[r²SCAN] Ac2Lu4O8IBr (I4/mmm): average electron effective mass = 0.34 mₑ